DFT (PBEsol) run on CdMg5S5Se [P3m1] finished: C13 = 39.38 GPa, C33 = 88.95 GPa, C44 = 14.96 GPa, Poisson's ratio from the Hill-averaged bulk and shear moduli = 0.360, longitudinal sound velocity vl (polycrystalline) = 5.332 km/s, shear sound speed (polycrystalline) = 2.491 km/s
PBEsol on HSE06 bands + SOC run on GaAl2PAs2 [#156] finished: isotropic average of the electron mobility at T = 300 K = 364.9 cm²/Vs, μn (⊥ c, T = 300 K) = 367.1 cm²/Vs, electron mobility along the c axis at 300 K = 360.5 cm²/Vs, average in-plane electron mobility at 300 K (strain plane) = 367.1 cm²/Vs, electron mobility perpendicular to the strained plane at 300 K = 360.5 cm²/Vs, hole mobility at 300 K averaged over x, y and z = 354.5 cm²/Vs
DFT (PBEsol) run on Mg2HfTiO6 [R3] finished: E_f = -3.11 eV atom⁻¹
DFT (PBEsol) run on Ba2Ag2SeTeF2 [#99], -1.5% biaxial strain parallel to (100) finished: frequency of the lowest Γ-point optical mode (negative values denote imaginary frequencies) = 43.90 cm⁻¹